When orthorhombic Mg$_{2}$MoO$_{4}$ (Pbca) is calculated with r2SCAN+U, at 300 K with vibrations, the mean atomic volume at room temperature including lattice vibrations from r2SCAN with a Hubbard U correction is 11.03 Å3/atom.
We ran r2SCAN+rVV10 on tetragonal O$_{10}$Sr$_{4}$Ta$_{3}$ (I4/mmm) and found that its calculated electronic band gap is 0.0 eV.
When orthorhombic YMnO3 (Pnma) is calculated with r²SCAN, the E$_{f}$ is -3.0 eV atom⁻¹.
We ran GGA-PBEsol on orthorhombic B$_{2}$Be$_{2}$Nb$_{3}$ (Immm) and found that its shear modulus G is 188 GPa and its Young modulus is 445 GPa.
When 2H-CuO$_{2}$Sc (P6$_{3}$/mmc) is calculated with r²SCAN, the total magnetic moment per atom is 0.0 μB per atom.
When Mn3FeGe2 (Cm) is calculated with r²SCAN, the maximum local magnetic moment is 3.49 μB, the saturation magnetisation μ_0M_s is 0.00 T and the abs(P(E$_{F}$)) is 0.00 %.
When monoclinic Ba$_{7}$O$_{19}$W$_{4}$ (C2/m) is calculated with r²SCAN, the r2SCAN electronic dielectric constant is 4.33.
When ZrCo2Si2 (I4/mmm) is calculated with r²SCAN, the D$_{calc}$ is 6.63 g/cm^3, the energy relative to the most stable decomposition products is -57 meV/atom, the cohesive energy is 5.64 eV atom⁻¹ and the total DOS at the Fermi energy is 0.41 per eV per atom.
We ran GGA-PBEsol on V2GeN (P63/mmc) and found that its shear modulus G is 95 GPa and its Young modulus is 247 GPa.
We ran r²SCAN on a H$_{\mathrm{i}}$ center in tetragonal MnNi$_{15}$Zn$_{4}$ (P4/mmm) and found that its E$_{bind}$ (single H interstitial) is 0.34 eV, its partial atomic volume of a single added H atom is 1.9 Å^3, its ΔM$_{tot}$ of the cell on adding one H atom is -0.67 μB and its loss of net moment upon insertion of a single hydrogen atom is 0.67 μB.
We ran r²SCAN on a cubic CoPdV$_{6}$(211) slab (Pm$\bar{3}$) and found that its workfunction is 4.0 eV.
When tetragonal Al$_{3}$Co$_{4}$Si (P4/mmm) is calculated with r²SCAN, the B$_{0}$ is 202 GPa.
When the (20-1) surface of Zr3NiGe3 (C2/m) is calculated with the study of adsorption in HSE06+D4 (starting from r2SCAN's structures), the E$_{ads}$(O) from HSE06+D4 is -1.37 eV.
We ran r²SCAN on γ-Li$_{3}$PS$_{4}$ and found that its total magnetic moment per atom is 0.0 μB per atom.
We ran r²SCAN on a hexagonal CdHf$_{4}$N$_{3}$(10$\bar{1}$2) slab (P6$_{3}$/mmc) and found that its E$_{surf}$ is 1.9 J m-2.
We ran r2SCAN+U on MgGe(BO3)2 (R-3) and found that its total magnetic moment per atom is 0.0 μB per atom.
When BaZr(BO3)2 (R-3c) is calculated with HSE, the calculated smallest direct gap is 6.03 eV.
We ran r2SCAN+rVV10 on orthorhombic CuKNd$_{2}$S$_{4}$ (Cmcm) and found that its effective hole mass m$_{h}$* along the direction of smallest mass is 0.57 mₑ, its largest principal effective mass of holes is 5.55 mₑ, its magnitude of the exchange splitting of the valence band edge is 0.00 eV and its splitting between the top two valence bands at the VBM is 0.09 eV.
We ran r2SCAN+rVV10 on rhombohedral Bi$_{3}$O$_{3}$S (R$\bar{3}$) and found that its E$_{f}$ is -1.0 eV atom⁻¹.
We ran GGA-PBEsol on W3Mo (Fm-3m) and found that its B$_{0}$ is 314 GPa.
When RaSr7Nb16O32 (Cm) is calculated with r2SCANh, the volume per atom is 14 Å3/atom.
When orthorhombic CdO$_{3}$Zn$_{2}$ (Cmc2$_{1}$) is calculated with HSE, the calculated electronic band gap is 1.9 eV.
We ran RPBE on the Mn$_{2}$Fe$_{4}$Ga$_{2}$H(001) surface (P4/mmm) and found that its ΔE$_{ads}$ of undissociated CO$_{2}$ at the RPBE level is -0.27 eV.
When hexagonal AlCdGd$_{3}$S$_{7}$ (P6$_{3}$) is calculated with r²SCAN, the B$_{0}$ is 59 GPa.